DFT results

Task: estimate the DFT (PBEsol) result for neutral interstitial hafnium in HfPd8Al2 (Immm) (33-atom simulation cell, with respect to the elemental phases).
Answer: ΔEf -1.56 eV

Task: estimate the r2SCAN meta-GGA result for Li12As2BiP (Imm2).
Answer: ΔHf -0.77 eV atom⁻¹